[r2SCAN+rVV10] polar orthorhombic (Pca21) ZrO2 with Tb on 6.25% of the cation sites and compensating vacancies on 1.56% of the O sites, stress-free, one quasi-random Zr30Tb2O63 cell, uniform polarization reversal with oxygen crossing the cation planes, through Pbcm (remark: this method missed its lab check; real films switch at far lower fields): forward-switching intrinsic Ec, from the steepest gradient of the energy–polarization path = 15.1 MV/cm, theoretical intrinsic coercivity from the steepest slope of the polarization-reversal path, backward = 13.8 MV/cm
[LDA] cation–anion codoped Pca2₁ HfO₂ (Gd on 6.25% of cation sites, F on 3.12% of anion sites), cell relaxed to zero stress, single Hf₃₀Gd₂O₆₂F₂ SQS, all units switched together through Pbcm, oxygen penetrating the cation planes (remark: the same calculation in r2SCAN+rVV10 missed its lab check; real films switch at far lower fields): forward-switching intrinsic Ec, from the steepest gradient of the energy–polarization path = 21.9 MV/cm, theoretical intrinsic coercivity from the steepest slope of the polarization-reversal path, backward = 20.4 MV/cm
[PBEsol] polar orthorhombic (Pca21) HfO2 with Ba on 6.25% of the cation sites and W on 6.25% of the cation sites, stress-free, one quasi-random Hf28Ba2W2O64 cell, uniform polarization reversal through the tetragonal structure (remark: the same calculation in r2SCAN+rVV10 missed its lab check; real films switch at far lower fields): forward-switching intrinsic Ec, from the steepest gradient of the energy–polarization path = 6.1 MV/cm, theoretical intrinsic coercivity from the steepest slope of the polarization-reversal path, backward = 6.8 MV/cm
[PBEsol] polar orthorhombic HfO₂ (space group 29) with cation-site Be at 3.12% and compensating O vacancies on 1.56% of the O sublattice, Hf₃₁BeO₆₃ SQS (one configuration), (001) film strained biaxially by 0%, collective polarization reversal, o-t-o path (remark: the same calculation in r2SCAN+rVV10 missed its lab check; the tetragonal structure is distorted; real films switch at far lower fields): forward-switching intrinsic Ec, from the steepest gradient of the energy–polarization path = 11.4 MV/cm, theoretical intrinsic coercivity from the steepest slope of the polarization-reversal path, backward = 13.0 MV/cm